With transition-state theory on rev-vdW-DF2//r2SCAN+rVV10, we obtain for (cyclopentadienyl)tris(dimethylamido)hafnium adsorbed on a full inhibitor layer of butanoic acid (bound by nPrCOOH → C4H7O2* + ½ H2; 6.3 per nm²) on clean ruthenium (0001) surface (cell footprint 1.57 nm², gas pressure set to 10 Pa) (remark: not checked against measurements; with estimated vibrations) a log₁₀ of the equilibrium fractional surface coverage of the undissociated molecule at 250 °C, reactions excluded of -11.0. Calculations on interstitial O in amorphous In-Ga oxide (In:Ga = 1:2) (at a site where it rests at charge 0 as a peroxide ion, with O bonded to Ga at 2.00 Å, In at 2.27 Å, and O bonded to Ga at 1.91 Å, Ga at 2.02 Å) with DFT-HSE06 (remark: a learned potential made the glass; not checked against measurements, and a related check on crystals missed; a single hole may be bound too weakly; one site in one model) yield an effective electron correlation energy (U) of -0.14 eV. Calculations on the aqueous reaction Al(OH)2(H2O)-OSi(OH)3 + NH3 (Al–O cleavage, Al silicate cluster model) (pathway with the entering group first bound to the metal, at 1 M etchant with 3 more explicit waters) with LC-ωPBE-D3(BJ)/SMD//B3LYP-D4 (remark: this method missed its lab check; includes the metal's uptake of water; the metal may hold too few waters; forms with a further bridge, which can be much lower, were left out) yield a free energy of the pre-reaction complex with respect to the isolated reactants at 25 °C of -35.1 kJ mol⁻¹, a free energy of the Al–N bond-forming transition state TS1 relative to the isolated reactants at 25 °C of 14.2 kJ mol⁻¹, a G(first intermediate) − G(separated reactants) at 25 °C (intermediate with the bond intact and a new non-water group on the metal) of -14.2 kJ mol⁻¹, a free energy of the second transition state (2 hydrogen transfers) with respect to the isolated reactants at 25 °C of 20.4 kJ mol⁻¹, a ΔG(separated reactants → Int2) at 25 °C, with the bond still intact and a new ligand other than water on the metal of 4.3 kJ mol⁻¹ and a ΔG(TS3, Al–O cleavage) vs. separated reactants at 25 °C of 17.0 kJ mol⁻¹. Calculations on a Si atom (bonded to 3 O at 1.62 to 1.65 Å; 1.4 Å from the defect's centre; 4.0 Å into the amorphous SiO2 from the interface at the Ga face (0001) of GaN) at an O vacancy (charge 0; 3.6 Å into the amorphous SiO2 from the interface at the Ga face (0001) of GaN) in a stack of SiO2 on polar GaN surfaces with r2SCAN ΔSCF on HSE06 geometries (remark: atoms' shifts narrowly missed their lab check; one small model of the interface; the frozen core made Si's shifts 12% too large in test molecules) yield a ΔEB(Si 2p) referenced to the average line position inside the a-SiO2 layer without the defect of -0.98 eV. With LAK ΔSCF on r2SCAN geometries, we obtain for an O atom (neighbours Zn at 1.94 Å (which has 4 O), In at 2.08 Å (5 O), In at 2.13 Å (5 O); 2.63 Å from the defect) at an O vacancy holding two H (charge 0; as two H on metals; the missing O was bonded to 4 In; nearest metals In at 1.9 Å, In at 2.2 Å, In at 2.4 Å, In at 2.4 Å and Ga at 3.4 Å) in amorphous multicomponent oxide with In, Ga and Zn cations in a mole ratio of 3:1:2 (remark: not checked against measurements; a learned potential made the glass) an oxygen 1s core-level binding energy minus its mean value in the film without defects of -0.63 eV. Calculations on wurtzite GaN with Y on 33.3% of the cation sites ((0001) film at -1% biaxial strain, one quasi-random Ga32Y16N48 cell, uniform polarization reversal through the layered hexagonal structure) with r2SCAN+rVV10 (remark: not checked against measurements) yield an energy barrier for polarization reversal of 368.0 meV per formula unit and a total energy change on polarization reversal with the dopant configuration frozen of 0.7 meV per formula unit. Calculations on the band of the O-H stretch of OH bonded to Si (the higher in wavenumber of 2 such; 2 modes per cell) at the reacting site after the step Hf-O-H* + HfCl4 → Hf-O-HfCl3* + HCl (earlier: HfCl4 binds at O-H and loses Cl as HCl, then H2O replaces the grafted group's Cl with OH, releasing HCl (three times)) on hydroxylated α-cristobalite SiO2(101) (single silanols, 4.9 OH/nm²) (1.6 nm² surface cell) with rev-vdW-DF2 (remark: not checked against measurements; the product may have lower forms) yield an IIR per cell (E ⊥ surface) of 14 km/mol. With rev-vdW-DF2, we obtain for AlFI adsorbed on Al/Rh-terminated RhAl(110) (remark: a pose with a barely broken bond is lower; some starts fell apart, so it may be short-lived) a sum of net atomic Bader charges over the adsorbate of 0.59 e, a ΔΦ upon adsorption (1 adsorbate per 1.01 nm²) of 0.29 eV and an ω_max of the adsorbate (harmonic) of 810 cm-1.